spinel zinc indate (No. 227) | DFT-LDA | calculated band gap: 1.38 eV
ordered InCl0.5I0.5 (No. 38), +0.75% strain applied along the [010] axis | rev-vdW-DF2 | lattice constant a: 4.665 Å | lattice constant b: 4.713 Å | lattice constant c: 12.29 Å | density: 4.818 g/cm³ | mean distance to the nearest neighbour: 3.015 Å | shortest distance from I to its first shell of neighbours: 3.196 Å